Simulation summary

compound & symmetry & case & theory & mean nearest-neighbour distance [Å] & film thickness measured between the outermost atomic centers [Å] & shortest interatomic distance d$_{min}$ [Å] \\
\hline
cubic indium nitride(110) surface & - & 7.1 Å slab & PBEsol & 2.104 & 5.402 & 2.063 \\
CdMgSSe(11$\bar{2}$0) surface & R3m, No. 160 & 6.2 Å slab & PBEsol & 2.459 & 4.685 & 2.381 \\
Al$_{2}$AsP(010) surface & Cm, No. 8 & 17.9 Å slab & PBE & 2.394 & 16.51 & 2.332 \\
Sn & Cmce & (001) surface, 9.7 Å film & PBE & 3.119 & 8.089 & 3.112 \\